First-principles data

crystal  system  method  remark  electron Schottky barrier shift (positive if the effective work function rises) [eV]
La replacing Ti in the TiN(001) / a-HfO$_2$ / TiN(001) stack  0.7 Å from the outermost electrode layer at interface 1, site with 5 N + 1 O nearest neighbours, areal density 8.6×10¹³ cm⁻²  HSE  one site in one model; only its sign was checked against measurements  -0.08